Σ17 (334)[1$\bar{1}$0] symmetric tilt grain boundary in diamond-structure silicon by r2SCAN (remark: not checked against measurements; may depend on the cell's size) => Griffith work of fracture to the crystal's plain, relaxed surfaces 2.46 J m-2